Formula, Space group, System, Method, Remark, Lowest zone-center optical phonon frequency (negative if imaginary) [cm⁻¹]
orthorhombic Ga2Al3P4As, "Imm2, no. 44", -, hybrid DFT (HSE06), -, 80.64
IO2F, Cc, -, PBEsol+D3(BJ), doubtful: this method may have relaxed the cell to another structure than the given one, 82.32
trigonal FeCo4Pd, "P3m1, no. 156", fixed FeCo4Ni cell, DFT (r2SCAN), -, -92.69
orthorhombic SnO2, "Pbca, no. 61", -, rigid-ion Morse (force field), doubtful: this method may have relaxed the cell to another structure than the given one, 76.03
MgTiIrPt, I-4m2, -, MACE-MPA-0 (machine-learned potential), -, 99.47
Rb2SrCdAs2, P-4m2, -, PET-MAD-S 1.6 (machine-learned potential), -, 52.47
monoclinic W2SnS3Se3, "Cm, no. 8", "(001) biaxial strain, ε = -1.6%", rVV10, -, 45.41
monoclinic Lu2BiPO8, "C2, no. 5", -, SevenNet-0 (machine-learned potential), -, 82.64